Relaxed structures from a DFT study of interstitial C near the interface of amorphous Al2O3 on amorphous InGaZn4O7

They can include metastable forms and reference structures, such as a clean host or a free molecule. Learned potentials proposed many of the starting structures, and made any amorphous part.

A periodic cell (Al52CGa11In11O155Zn44, charge +2), relaxed in r2SCAN:
274
Lattice="11 0 0 0 11 0 0 0 25.5228" pbc="T T T"
Zn 0.557 1.327 0.023
O 5.653 3.982 0.114
O 8.467 7.584 0.133
Al 10.72 4.631 0.314
Zn 10.446 8.073 0.305
Zn 5.182 8.551 0.338
Zn 2.294 6.991 0.412
Ga 6.669 0.464 0.48
In 7.39 5.666 0.466
O 7.019 9.687 0.541
O 3.367 8.938 0.714
Zn 8.644 2.359 1.291
O 3.153 5.577 1.405
O 6.092 7.12 1.483
O 3.996 1.946 1.621
O 10.429 1.558 1.722
O 7.791 4.032 1.996
In 7.863 8.44 2.011
O 6.879 1.332 2.095
O 10.992 4.488 2.067
O 9.901 9.148 2.073
In 5.745 3.159 2.212
O 1.451 7.578 2.171
Zn 4.543 6.427 2.454
Zn 10.664 10.837 2.512
Zn 1.494 5.619 2.559
Zn 2.739 9.015 2.555
Ga 3.077 1.18 3.038
Zn 0.227 2.817 3.045
O 8.474 6.549 3.103
O 1.906 10.722 3.078
Zn 10.976 7.99 3.284
O 4.886 4.709 3.443
C 9.626 6.644 3.643
O 7.164 9.586 3.606
O 2.042 2.565 3.731
O 4.007 7.928 3.672
Zn 6.566 0.865 4.01
In 8.409 4.165 4.032
O 4.569 1.195 4.128
O 6.845 2.826 4.393
O 1.96 5.504 4.507
O 9.862 5.736 4.544
Zn 5.55 8.819 4.495
O 10.221 10.881 4.496
Ga 8.634 9.921 4.738
O 10.153 3.106 4.801
In 3.287 3.846 4.761
Zn 5.696 5.648 4.979
O 0.933 8.387 4.962
Zn 1.086 10.35 4.96
Zn 2.653 7.378 5.05
O 8.941 8.306 5.541
O 7.78 0.317 5.576
In 0.38 4.672 5.691
O 7.536 5.152 5.739
O 6.142 7.359 5.71
Zn 4.195 0.457 5.84
Zn 9.402 1.526 5.989
O 5.157 9.813 6.08
O 2.342 0.127 6.192
O 4.641 4.463 6.165
Ga 7.832 6.939 6.288
In 6.46 3.224 6.443
O 1.851 3.497 6.634
In 10.683 7.976 6.69
O 3.209 7.762 6.87
O 5.385 1.445 7.097
Zn 1.522 1.568 7.078
Zn 6.603 10.819 7.065
O 8.197 2.409 7.32
O 0.441 6.082 7.286
Zn 5.174 8.284 7.391
Zn 2.591 9.565 7.525
O 10.684 1.44 7.553
O 0.65 9.431 7.663
O 8.826 7.133 7.846
Zn 4.627 5.105 8.035
Zn 2.241 6.755 8.193
O 6.118 3.957 8.442
Ga 1.944 3.786 8.52
O 6.65 9.521 8.476
Zn 9.721 2.864 8.598
O 5.563 6.736 8.552
Zn 4.231 1.17 8.651
Zn 10.986 10.879 8.716
O 2.527 2.072 8.881
Zn 7.025 2.298 8.949
Zn 10.149 5.749 8.94
O 3.808 10.263 8.88
O 3.019 5.129 9.095
Zn 7.128 5.509 9.183
O 0.336 3.988 9.355
O 8.741 4.483 9.376
In 8.266 8.564 9.428
O 9.488 10.193 9.748
O 2.297 7.734 9.802
O 5.688 1.325 10.008
O 8.607 2.044 10.16
Zn 5.645 10.228 10.167
O 10.383 7.137 10.265
O 1.136 10.988 10.299
Zn 5.415 7.266 10.41
O 7.444 7.017 10.539
In 2.799 9.598 10.697
Ga 8.555 0.382 10.918
In 2.132 1.693 11.025
Ga 1.037 7.267 11.039
Ga 8.434 3.674 11.182
O 6.596 3.926 11.337
Zn 0.393 4.4 11.348
Zn 3.415 5.104 11.273
O 4.71 8.834 11.259
O 7.249 10.185 11.287
Ga 5.39 2.5 11.406
O 3.682 3.188 11.429
Zn 10.776 10.009 11.485
O 3.508 0.304 11.783
Zn 8.973 6.907 11.806
O 9.614 4.938 11.868
O 1.67 5.772 12.016
O 4.898 6.127 11.96
O 1.189 8.805 12.036
O 0.684 2.672 12.14
O 9.731 0.403 12.306
O 9.418 8.634 12.639
Zn 6.449 5.325 12.787
O 8.436 2.645 12.89
Zn 4.732 7.836 13.012
O 5.646 1.615 13.101
Zn 7.768 9.552 13.06
Ga 10.175 2.008 13.185
Al 4.132 0.523 13.396
O 7.998 6.225 13.619
Zn 0.017 8.572 13.711
Zn 9.663 5.271 13.834
O 2.991 7.53 13.859
Al 1.988 6.072 14.028
Ga 7.095 2.424 14.12
Zn 4.311 3.27 14.093
O 6.347 8.32 14.093
O 3.201 1.673 14.236
Zn 1.577 2.696 14.151
O 2.709 4.427 14.197
O 0.202 6.654 14.21
O 6.171 4.074 14.322
O 4.232 9.977 14.313
O 0.256 1.237 14.402
O 10.494 3.689 14.398
O 7.205 10.655 14.575
O 1.243 9.62 14.828
Al 2.86 8.915 14.931
Al 7.574 7.315 14.979
Al 5.793 9.77 15.242
Al 0.376 10.994 15.554
O 7.806 1.897 15.743
O 9.075 7.804 15.821
Al 8.138 0.188 15.949
O 9.713 10.41 15.916
O 4.333 5.693 15.975
O 1.802 6.006 15.963
Al 0.162 6.711 16.046
O 4.58 3.248 16.142
Al 10.744 3.752 16.119
Al 2.943 4.445 16.136
Al 5.887 4.78 16.055
O 1.485 3.252 16.249
O 6.812 6.374 16.225
O 5.327 0.159 16.528
O 10.091 5.399 16.565
O 3.199 8.408 16.572
O 6.432 8.915 16.67
O 7.389 4.148 16.97
Al 9.735 8.966 16.952
O 0.884 0.529 17.071
Al 4.83 1.783 17.087
O 0.336 8.193 17.055
O 9.841 2.836 17.25
Al 3.516 6.505 17.381
Al 1.599 1.996 17.532
Al 7.949 2.515 17.524
Al 8.537 5.365 17.526
O 7.748 0.062 17.701
Al 6.43 7.469 17.778
Al 1.929 8.654 17.815
O 3.277 1.54 17.909
O 3.061 4.739 17.911
Al 6.101 10.262 17.95
O 6.155 2.333 18.182
O 5.031 6.554 18.397
O 7.788 6.61 18.552
O 2.431 7.201 18.608
O 9.471 9.445 18.644
O 2.244 10.042 18.813
O 1.081 2.95 18.924
O 5.974 8.831 19.034
O 8.758 1.924 19.125
Al 10.183 3.078 19.109
O 9.177 4.587 19.078
Al 8.951 0.16 19.227
Al 3.343 0.355 19.218
O 5.101 0.141 19.294
Al 2.497 4.198 19.463
Al 5.744 3.1 19.697
O 6.454 4.694 20.04
Al 5.183 5.927 20.037
Al 10.009 8.516 20.03
O 3.939 3.112 20.069
O 1.127 5.315 20.058
Al 8.19 5.634 20.131
O 0.735 8.426 20.099
O 10.689 0.275 20.228
Al 2.018 6.979 20.312
O 9.351 7.005 20.445
Al 1.198 10.161 20.375
Al 5.025 8.657 20.519
O 7.765 10.787 20.538
O 3.561 5.589 20.611
Al 6.116 0.342 20.822
O 2.46 0.461 20.753
O 10.519 3.046 20.962
O 3.305 8.354 20.952
O 5.902 2.062 21.124
O 5.85 7.169 21.124
Al 0.562 4.389 21.412
O 9.565 9.203 21.629
O 5.305 9.985 21.629
Al 10.756 1.43 21.651
Al 4.241 2.617 21.797
O 2.178 3.778 22.027
O 8.41 5.535 22
O 1.828 6.675 22.134
Al 9.069 7.28 22.169
Al 8.4 10.45 22.211
O 0.991 10.071 22.294
Al 2.368 0.32 22.538
O 9.262 1.081 22.521
Al 3.275 5.354 22.471
Al 2.979 8.083 22.726
O 3.97 1.151 22.76
O 4.694 4.072 22.759
O 1.079 1.606 22.944
O 7.645 7.935 22.923
O 6.851 0.303 22.976
O 10.813 4.85 22.969
Al 5.971 7.23 22.977
O 4.215 6.835 23.114
O 7.584 3.358 23.336
Al 9.004 4.554 23.298
O 10.454 7.522 23.285
Al 10.64 9.344 23.293
Al 5.086 10.568 23.352
Al 7.914 1.638 23.507
O 3.279 9.858 23.455
Al 1.664 3.292 23.747
Al 0.848 6.401 23.682
Al 6.059 4.193 23.856
O 8.966 9.898 23.897
O 5.783 8.842 24.049
O 2.277 5.119 24.085
O 6.518 5.864 24.05
O 1.994 7.874 24.256
Al 7.689 8.826 24.494
O 3.071 2.772 24.707
O 0.358 9.63 24.981
Al 2.188 9.597 24.98
O 5.083 0.425 25.052
O 0.409 3.193 25.059
O 9.086 4.701 25.095
O 8.017 1.462 25.238
O 2.215 0.343 25.515
Al 3.649 1.366 25.496
Zn 3.627 4.42 25.489
O 0.323 6.26 25.474

A periodic cell (Al52CGa11In11O155Zn44, charge +4), relaxed in r2SCAN:
274
Lattice="11 0 0 0 11 0 0 0 25.5228" pbc="T T T"
O 2.131 0.326 0.009
Al 3.578 1.348 0.008
Zn 0.508 1.36 0.058
O 5.61 3.996 0.132
O 8.434 7.644 0.226
Al 10.663 4.626 0.315
Zn 5.084 8.568 0.277
Zn 2.238 6.99 0.392
Ga 6.618 0.525 0.456
In 7.331 5.684 0.459
O 6.972 9.747 0.496
O 3.277 8.912 0.717
Zn 8.578 2.404 1.341
O 3.055 5.597 1.426
O 6.007 7.147 1.454
O 3.939 1.916 1.658
O 10.384 1.639 1.772
O 7.76 4.161 2.048
In 7.664 8.519 2.014
O 6.829 1.399 2.078
O 10.87 4.587 2.086
O 1.283 7.604 2.15
In 5.692 3.195 2.212
Zn 4.465 6.453 2.445
Zn 2.685 9.035 2.549
Zn 1.403 5.668 2.593
O 9.562 9.489 2.711
Zn 10.873 0.086 2.76
Ga 3.006 1.211 3.09
Zn 0.176 2.947 3.058
O 1.851 10.729 3.124
Zn 0.008 8.361 3.217
O 4.807 4.716 3.415
O 8.273 6.882 3.417
O 6.917 9.732 3.536
O 3.898 7.94 3.669
O 1.951 2.596 3.753
Zn 6.469 0.897 3.989
In 8.38 4.307 4.077
O 4.479 1.359 4.215
Ga 8.641 10.083 4.35
O 6.865 2.867 4.368
C 8.981 7.116 4.44
O 1.894 5.52 4.536
Zn 5.477 8.797 4.519
O 10.262 0.115 4.699
O 10.115 3.34 4.808
In 3.25 3.837 4.773
Zn 5.676 5.612 4.9
O 9.753 6.202 4.894
O 0.8 8.336 4.975
Zn 2.589 7.397 5.065
O 8.966 8.253 5.089
Zn 0.91 10.296 5.351
O 7.778 0.272 5.476
O 6.152 7.308 5.553
In 0.362 4.72 5.774
Zn 4.202 0.448 5.867
O 7.46 5.083 5.911
Zn 9.411 1.468 6.007
O 4.649 4.427 6.146
O 5.165 9.819 6.092
O 2.361 0.146 6.277
In 6.46 3.169 6.43
O 1.877 3.557 6.682
In 10.525 7.88 6.702
Ga 7.194 6.693 6.926
O 3.139 7.81 6.884
Zn 6.692 10.759 7.004
O 5.447 1.391 7.132
Zn 1.57 1.637 7.099
O 8.196 2.321 7.312
O 0.403 6.086 7.38
O 0.437 9.567 7.385
O 10.73 1.508 7.574
Zn 4.961 8.582 7.602
Zn 2.398 9.546 7.59
O 8.72 7.374 7.718
Zn 4.685 5.094 7.981
Zn 2.223 6.708 8.163
O 5.782 6.756 8.28
O 6.104 3.89 8.49
O 6.657 9.564 8.534
Zn 4.257 1.061 8.641
Zn 9.729 2.842 8.594
Ga 2.045 3.795 8.575
Zn 10.978 10.923 8.701
O 3.828 10.12 8.787
O 2.616 2.068 8.896
Zn 7.029 2.159 8.895
O 3.12 5.183 9.085
Zn 10.239 5.668 9.058
O 0.447 3.995 9.424
O 8.824 4.423 9.365
Zn 7.071 5.195 9.543
In 8.297 8.577 9.482
O 2.14 7.831 9.673
O 9.549 10.188 9.763
O 5.703 1.276 10.024
O 8.606 1.994 10.162
O 10.338 7.166 10.249
O 1.201 10.97 10.238
Zn 5.547 7.244 10.344
Zn 5.709 10.253 10.264
O 7.482 6.92 10.493
In 2.834 9.564 10.681
Ga 8.604 0.346 10.945
In 2.182 1.675 11.032
Ga 1.013 7.284 11.012
Ga 8.533 3.58 11.233
O 4.747 8.765 11.167
O 6.681 3.938 11.294
Zn 3.444 5.104 11.301
O 7.343 10.083 11.293
Ga 5.434 2.506 11.382
O 3.731 3.193 11.408
Zn 0.469 4.373 11.416
Zn 10.85 10.024 11.485
O 3.586 0.264 11.723
Zn 8.989 6.879 11.835
O 9.662 4.911 11.867
O 4.976 6.113 11.883
O 1.705 5.807 11.97
O 1.238 8.8 12.028
O 0.721 2.624 12.147
O 9.784 0.38 12.323
O 9.468 8.608 12.629
Zn 6.482 5.31 12.81
O 8.462 2.593 12.9
Zn 4.778 7.811 12.982
O 5.701 1.593 13.052
Zn 7.847 9.529 13.11
Ga 10.213 1.981 13.224
Al 4.187 0.505 13.352
O 8.031 6.213 13.612
Zn 0.05 8.561 13.717
O 3.043 7.521 13.836
Zn 9.701 5.265 13.852
O 3.232 1.668 14.135
Ga 7.107 2.389 14.13
Zn 4.324 3.269 14.082
Al 2.025 6.079 14.05
O 6.377 8.305 14.071
Zn 1.605 2.674 14.171
O 2.72 4.424 14.171
O 0.235 6.639 14.2
O 6.187 4.05 14.303
O 4.267 9.964 14.272
O 0.298 1.21 14.422
O 10.505 3.658 14.389
O 7.227 10.649 14.567
O 1.275 9.604 14.82
Al 2.897 8.909 14.914
Al 7.591 7.302 14.983
Al 5.811 9.761 15.233
Al 0.394 10.962 15.57
O 7.821 1.88 15.744
O 9.099 7.785 15.808
O 9.725 10.387 15.911
Al 8.154 0.173 15.958
O 4.346 5.673 15.961
O 1.827 6.006 15.959
Al 0.178 6.701 16.046
O 4.585 3.222 16.119
Al 10.754 3.73 16.115
Al 2.961 4.427 16.135
Al 5.9 4.765 16.054
O 1.501 3.236 16.234
O 6.82 6.358 16.212
O 5.336 0.145 16.507
O 10.104 5.382 16.541
O 3.227 8.405 16.555
O 6.454 8.899 16.653
O 7.4 4.135 16.956
O 0.351 8.188 17.044
Al 9.742 8.947 16.956
O 0.887 0.511 17.084
Al 4.837 1.766 17.087
O 9.849 2.819 17.243
Al 3.528 6.491 17.374
Al 1.601 1.983 17.53
Al 7.952 2.506 17.527
Al 8.549 5.353 17.517
O 7.749 0.048 17.701
Al 6.437 7.458 17.774
Al 1.95 8.651 17.793
O 3.278 1.529 17.897
O 3.071 4.728 17.901
Al 6.102 10.246 17.935
O 6.156 2.329 18.178
O 5.042 6.538 18.386
O 7.802 6.604 18.538
O 2.439 7.198 18.593
O 9.466 9.429 18.643
O 2.241 10.028 18.809
O 1.082 2.945 18.914
O 5.967 8.822 19.023
O 8.758 1.913 19.118
Al 10.184 3.064 19.099
O 9.182 4.577 19.067
Al 8.949 0.149 19.225
Al 3.333 0.347 19.211
O 5.092 0.133 19.265
Al 2.498 4.191 19.452
Al 5.741 3.1 19.692
O 6.455 4.693 20.035
O 1.129 5.307 20.04
Al 5.186 5.928 20.034
Al 10.002 8.503 20.032
O 3.934 3.107 20.058
Al 8.189 5.621 20.12
O 0.727 8.417 20.111
O 10.672 0.259 20.229
Al 2.013 6.974 20.295
Al 1.189 10.153 20.363
O 9.348 6.991 20.454
Al 5.017 8.662 20.515
O 7.751 10.789 20.536
O 3.563 5.586 20.604
O 2.444 0.452 20.746
Al 6.097 0.343 20.781
O 10.51 3.035 20.949
O 3.297 8.355 20.947
O 5.889 2.054 21.118
O 5.845 7.176 21.126
Al 0.557 4.375 21.388
Al 10.739 1.425 21.646
O 9.534 9.188 21.636
O 5.292 10.003 21.618
Al 4.225 2.613 21.785
O 2.169 3.767 22.017
O 8.378 5.535 21.997
O 1.815 6.666 22.113
Al 9.032 7.274 22.169
Al 8.375 10.466 22.206
O 0.961 10.08 22.301
Al 2.345 0.326 22.532
O 9.245 1.085 22.522
Al 3.273 5.343 22.455
Al 2.963 8.082 22.715
O 3.945 1.155 22.756
O 4.676 4.061 22.759
O 1.057 1.61 22.943
O 10.798 4.842 22.945
O 6.837 0.301 23.019
Al 5.947 7.225 22.976
O 7.63 7.911 22.975
O 4.193 6.833 23.112
O 7.561 3.36 23.342
Al 8.981 4.551 23.285
O 10.42 7.512 23.316
Al 10.606 9.362 23.265
Al 5.049 10.6 23.337
Al 7.904 1.644 23.519
O 3.242 9.864 23.461
Al 0.853 6.355 23.635
Al 1.64 3.281 23.74
Al 6.031 4.185 23.86
O 8.943 9.904 23.892
O 5.743 8.852 24.03
O 2.273 5.106 24.066
O 6.477 5.86 24.06
O 1.957 7.865 24.231
Al 7.632 8.88 24.488
O 3.021 2.763 24.743
O 0.281 9.563 25.008
Al 2.113 9.585 24.965
O 5.02 0.433 25.061
O 0.37 3.203 25.065
O 9.045 4.749 25.083
O 8.003 1.508 25.259
O 0.336 6.201 25.427
Zn 3.571 4.428 25.501
Zn 10.352 7.893 25.485

A periodic cell (Al52CGa11In11O155Zn44, charge +2), relaxed in r2SCAN:
274
Lattice="11 0 0 0 11 0 0 0 25.5228" pbc="T T T"
Zn 10.367 7.885 0.001
Zn 0.517 1.371 0.116
O 5.597 3.98 0.103
O 8.442 7.647 0.213
Al 10.664 4.614 0.305
Zn 5.082 8.563 0.28
Zn 2.233 6.991 0.403
Ga 6.614 0.528 0.451
In 7.322 5.67 0.466
O 6.978 9.75 0.479
O 3.272 8.922 0.709
Zn 8.576 2.378 1.357
O 3.058 5.594 1.417
O 6.001 7.159 1.425
O 3.933 1.922 1.626
O 10.385 1.611 1.761
O 7.742 4.152 2.01
In 7.667 8.528 2.011
O 6.833 1.392 2.063
O 10.889 4.563 2.062
O 1.268 7.599 2.126
In 5.688 3.191 2.244
Zn 4.476 6.446 2.45
Zn 1.4 5.658 2.613
Zn 2.686 9.023 2.561
O 9.559 9.46 2.726
Zn 10.88 0.074 2.791
Ga 3.011 1.212 3.075
Zn 0.167 2.932 3.079
O 1.862 10.724 3.097
Zn 0.018 8.339 3.251
O 4.827 4.747 3.43
O 8.154 6.916 3.458
O 6.922 9.738 3.538
O 1.963 2.594 3.742
O 3.908 7.93 3.674
Zn 6.488 0.873 3.982
In 8.397 4.274 4.047
O 4.508 1.33 4.161
O 6.849 2.855 4.351
C 8.952 7.12 4.422
Ga 8.652 10.063 4.379
O 1.875 5.529 4.55
Zn 5.486 8.802 4.5
O 10.277 0.08 4.721
O 10.109 3.277 4.809
In 3.243 3.866 4.778
O 9.785 6.213 4.757
Zn 5.688 5.656 4.928
O 0.832 8.349 4.988
Zn 2.597 7.373 5.085
O 8.947 8.23 5.129
Zn 0.938 10.303 5.388
O 7.79 0.266 5.492
O 6.098 7.356 5.717
Zn 4.209 0.501 5.841
In 0.337 4.699 5.816
O 7.476 5.099 5.882
Zn 9.43 1.502 5.983
O 5.125 9.842 6.061
O 4.668 4.447 6.153
O 2.386 0.175 6.294
In 6.465 3.175 6.415
O 1.914 3.568 6.703
In 10.571 7.9 6.713
O 3.181 7.799 6.906
Ga 7.262 6.636 6.967
Zn 6.664 10.741 6.984
O 5.457 1.395 7.133
Zn 1.568 1.662 7.103
O 8.206 2.346 7.304
O 0.441 6.114 7.42
Zn 5.071 8.394 7.392
O 0.534 9.556 7.426
O 10.734 1.506 7.59
Zn 2.53 9.582 7.587
O 8.782 7.325 7.765
Zn 4.67 5.047 7.996
Zn 2.232 6.736 8.201
O 5.835 6.662 8.344
O 6.094 3.847 8.504
O 6.635 9.486 8.473
Zn 4.254 1.139 8.637
Zn 9.728 2.876 8.571
Ga 2.022 3.83 8.584
Zn 10.995 10.914 8.698
O 2.61 2.113 8.947
Zn 7.035 2.137 8.877
O 3.825 10.23 8.886
Zn 10.214 5.709 9.031
O 3.13 5.184 9.143
O 0.431 4.013 9.448
O 8.809 4.448 9.384
Zn 7.041 5.198 9.542
In 8.279 8.574 9.478
O 2.212 7.804 9.754
O 9.544 10.181 9.759
O 5.71 1.278 10.036
O 8.615 2.004 10.157
Zn 5.667 10.221 10.155
O 10.363 7.157 10.296
Zn 5.53 7.26 10.346
O 1.17 10.983 10.277
O 7.477 6.938 10.535
In 2.823 9.594 10.709
Ga 8.589 0.349 10.922
In 2.169 1.693 11.032
Ga 1.034 7.28 11.048
Ga 8.532 3.595 11.215
O 4.739 8.778 11.195
O 7.306 10.098 11.25
O 6.678 3.941 11.309
Zn 3.45 5.11 11.263
Ga 5.442 2.5 11.386
Zn 0.463 4.386 11.414
O 3.745 3.198 11.517
Zn 10.825 10.021 11.483
O 3.532 0.286 11.79
Zn 8.996 6.888 11.835
O 9.659 4.912 11.886
O 4.968 6.118 11.895
O 1.714 5.801 12.025
O 1.217 8.808 12.059
O 0.724 2.64 12.18
O 9.748 0.381 12.325
O 9.44 8.617 12.66
Zn 6.486 5.324 12.796
O 8.458 2.61 12.903
Zn 4.763 7.815 12.972
O 5.689 1.599 13.081
Zn 7.8 9.538 13.067
Ga 10.203 1.981 13.214
Al 4.169 0.521 13.394
O 8.028 6.213 13.627
Zn 0.034 8.569 13.724
O 3.036 7.52 13.85
Zn 9.694 5.263 13.852
Zn 4.314 3.283 14.033
Al 2.017 6.074 14.028
Ga 7.104 2.405 14.126
O 6.362 8.303 14.078
O 3.243 1.663 14.245
Zn 1.607 2.662 14.167
O 2.712 4.42 14.197
O 0.229 6.644 14.218
O 6.184 4.063 14.301
O 4.257 9.966 14.293
O 0.283 1.21 14.423
O 10.496 3.661 14.402
O 7.22 10.64 14.567
O 1.269 9.604 14.841
Al 2.89 8.908 14.919
Al 7.585 7.307 14.98
Al 5.806 9.754 15.23
Al 0.39 10.969 15.573
O 7.815 1.878 15.742
O 9.078 7.79 15.825
Al 8.148 0.17 15.948
O 9.722 10.391 15.915
Al 5.895 4.764 16.042
O 4.349 5.682 15.961
O 1.837 6.012 15.97
O 4.593 3.239 16.118
Al 10.755 3.736 16.119
Al 2.968 4.424 16.127
Al 0.19 6.697 16.054
O 1.496 3.241 16.243
O 6.824 6.358 16.219
O 5.335 0.147 16.511
O 10.107 5.388 16.557
O 3.222 8.406 16.562
O 6.437 8.9 16.657
O 7.399 4.135 16.95
Al 9.738 8.949 16.954
O 0.876 0.519 17.09
Al 4.832 1.772 17.066
O 0.345 8.187 17.051
O 9.847 2.822 17.242
Al 3.514 6.492 17.362
Al 1.602 1.987 17.53
Al 7.95 2.508 17.516
Al 8.537 5.365 17.507
O 7.748 0.042 17.695
Al 6.428 7.46 17.771
Al 1.944 8.65 17.794
O 3.279 1.527 17.891
O 3.074 4.724 17.899
Al 6.098 10.251 17.938
O 6.154 2.324 18.165
O 5.028 6.548 18.384
O 7.79 6.606 18.543
O 2.429 7.194 18.588
O 9.466 9.43 18.641
O 2.243 10.031 18.802
O 1.081 2.944 18.915
O 5.969 8.823 19.023
O 8.751 1.913 19.11
Al 10.177 3.068 19.093
O 9.171 4.579 19.059
Al 8.945 0.149 19.218
Al 3.338 0.347 19.208
O 5.095 0.133 19.276
Al 2.499 4.193 19.453
Al 5.738 3.094 19.678
O 3.934 3.099 20.048
O 6.448 4.688 20.018
O 1.121 5.311 20.028
Al 5.18 5.923 20.025
Al 10.004 8.504 20.028
Al 8.184 5.623 20.115
O 0.728 8.421 20.1
O 10.672 0.263 20.217
Al 2.012 6.972 20.29
O 9.353 6.99 20.443
Al 1.188 10.156 20.36
Al 5.018 8.653 20.509
O 7.752 10.783 20.526
O 3.557 5.58 20.591
O 2.446 0.446 20.739
Al 6.103 0.339 20.803
O 10.501 3.039 20.935
O 3.298 8.347 20.936
O 5.895 2.057 21.106
O 5.847 7.167 21.116
Al 0.551 4.377 21.377
Al 10.739 1.429 21.635
O 9.536 9.188 21.624
O 5.293 9.987 21.615
Al 4.232 2.61 21.776
O 2.165 3.77 21.993
O 8.372 5.538 21.982
O 1.814 6.666 22.102
Al 9.035 7.274 22.161
Al 8.38 10.464 22.198
O 0.956 10.079 22.294
Al 2.343 0.325 22.53
O 9.243 1.087 22.505
Al 3.271 5.337 22.45
O 3.952 1.145 22.731
O 4.681 4.063 22.734
Al 2.965 8.076 22.709
O 1.063 1.617 22.903
O 10.789 4.848 22.922
O 6.833 0.307 22.978
Al 5.951 7.221 22.973
O 7.631 7.917 22.959
O 4.197 6.827 23.093
O 7.558 3.361 23.318
Al 8.973 4.558 23.277
O 10.423 7.509 23.299
Al 10.608 9.354 23.27
Al 5.048 10.582 23.334
O 3.243 9.853 23.442
Al 7.901 1.647 23.508
Al 0.854 6.352 23.631
Al 1.642 3.276 23.724
Al 6.025 4.184 23.857
O 8.942 9.906 23.878
O 2.271 5.098 24.046
O 6.488 5.857 24.043
O 5.743 8.846 24.022
O 1.965 7.855 24.223
Al 7.641 8.872 24.489
O 3.034 2.76 24.704
O 5.022 0.426 25.036
O 0.373 3.197 25.038
O 0.283 9.544 24.998
Al 2.114 9.58 24.959
O 9.05 4.758 25.061
O 7.996 1.506 25.239
O 0.335 6.191 25.407
O 2.131 0.335 25.462
Al 3.582 1.35 25.51
Zn 3.57 4.41 25.516
